First-principles data

PBEsol on r2SCAN+rVV10 geometries run on Pca2_1 HfO2 (001) slab in vacuum (6 cation layers), polar axis c, 1×2 cell, with 2 × (OH⁻ added on the positive face and H⁺ added on the negative face), doped with 2 N for O and 1 O vacancy per 52 Å² cell, dopants in the outermost cation layer at the polarization's positive face (remark: not checked against measurements; includes a lasting rearrangement of the host) finished: solution energy (taking up NH3 and giving off H2O) = 2.054 eV per N
PBEsol on r2SCAN+rVV10 geometries run on a free-standing (10-10) film of 6 cation layers cut from wurtzite (P63mc) ZnO, 2×1 cell, bare, doped with 2 N for O and 1 O vacancy per 34 Å² cell, dopants in the outermost cation layer (remark: not checked against measurements) finished: solution energy (taking up NH3 and giving off H2O) = 1.830 eV per N, change on doping in the vacuum-level step (face near the dopants minus far face) = -0.54 eV
r2SCAN+rVV10 run on free-standing (101)-oriented anatase TiO2 film (I41/amd, 6 cation layers thick), 2×1 cell, bare, doped with 1 N for O and 1 F for O per 39 Å² cell, dopants in the outermost cation layer (remark: not checked against measurements) finished: solution energy (taking up HF and NH3 and giving off H2O) = 1.118 eV per N, change on doping in the vacuum-level step (face near the dopants minus far face) = -0.08 eV
LDA on r2SCAN+rVV10 geometries run on isolated slab with 6 metal-atom layers built from bulk P42/nmc Hf0.5Zr0.5O2 in the (101) orientation, indexed on a 3.6 × 3.6 × 5.2 Å cell, Hf and Zr in alternate planes, bare, doped with 1 N for O and 1 F for O per 45 Å² cell, dopants in the second cation layer (remark: not checked against measurements; the doped film is only metastable) finished: solution energy (taking up HF and NH3 and giving off H2O) = 1.687 eV per N, change on doping in the vacuum-level step (face near the dopants minus far face) = -0.76 eV